Computed values

Q: What does r²SCAN give for interstitial chlorine (Cl_i) in YAG (Y3Al5O12) (Ia-3d) (remark: the guest may have taken a host atom's site; this charge state isn't settled)?
A: The shortest Cl–Al separation, defect charge -1 is 2.21 angstrom.